DFT results

BaCu₂SnSeS₃ (space group P1, No. 1) / r2SCAN+SOC (remark: The undoped crystal's own electrons and holes change the coefficient by 10 μV/K or more up to 10¹⁸ per cm³ at 900 K, and the second set's often at heavier doping and lower temperature too. Those values hang on the gap, and on giving electrons and holes the same relaxation time. r2SCAN usually makes a gap too narrow. HSE06 gives these bands a gap of 1.97 eV) / thermoelectric power of the undoped crystal along its lowest-resistivity direction at 600 K: -509 μV K⁻¹ / thermoelectric power of the undoped crystal along its lowest-resistivity direction at 900 K: -320 μV K⁻¹ / Seebeck coeff. (intrinsic, 2nd most conductive direction, 600 K): -761 μV K⁻¹ / Seebeck coeff. (intrinsic, 2nd most conductive direction, 900 K): -496 μV K⁻¹ / Seebeck coefficient α without doping (third most conductive axis, T = 600 K): -901 μV K⁻¹ / Seebeck coefficient α without doping (third most conductive axis, T = 900 K): -616 μV K⁻¹
CaSnO₃ (calcium metastannate) (space group R3̄, No. 148), electrons as charge carriers / HSE06+SOC / thermopower S with 1e+18 carriers/cm³ at 600 K: -461 μV K⁻¹ / thermopower S with 1e+19 carriers/cm³ at 600 K: -267 μV K⁻¹ / thermopower S with 1e+20 carriers/cm³ at 600 K: -102 μV K⁻¹
Ca2YbRuO6 (space group P21/c), at 300 K / r²SCAN / cutoff frequency for 50% of the phonon heat transport in 100 nm grains: 73 cm^-1 / cutoff frequency for 90% of the phonon heat transport in 100 nm grains: 207 cm^-1
WO₂F₂ (tungsten dioxydifluoride) (space group Cmcm, No. 63), at T = 300 K / r2SCAN+rVV10 / a-axis κph within one 100 nm crystallite: 8.3 W/(m K) / κL along b in a single 100 nm grain: 8.1 W/(m K) / lattice thermal conductivity κL of an individual 100 nm crystallite along the c axis: 1.3 W/(m K)
ordered CdSiAs₀.₅P₁.₅ (space group C2, No. 5), electrons as charge carriers / HSE06+SOC / thermopower S with 1e+18 carriers/cm³ at room temperature: -361 μV K⁻¹ / thermopower S with 1e+19 carriers/cm³ at room temperature: -176 μV K⁻¹ / thermopower S with 1e+20 carriers/cm³ at room temperature: -71 μV K⁻¹
Cs3BP2 (space group C2/c), holes / r2SCAN+SOC / thermopower S with 1e+18 carriers/cm³ at room temperature: 730 μV K⁻¹ / thermopower S with 1e+19 carriers/cm³ at room temperature: 531 μV K⁻¹ / thermopower S with 1e+20 carriers/cm³ at room temperature: 333 μV K⁻¹ / thermopower S with 1e+21 carriers/cm³ at room temperature: 138 μV K⁻¹
Ba₃Ag₂S₄ (space group C2/m, No. 12) / r2SCAN+rVV10 / E_form: -1.67 eV/atom
Ba₄Sm₂Cu₂O₉ (space group P4̄n2, No. 118) / r²SCAN (remark: has imaginary modes) / minimum phonon frequency (negative if imaginary): -18 cm^-1 / frequency of the highest phonon mode: 624 cm^-1 / highest zone-centre LO frequency: 624 cm^-1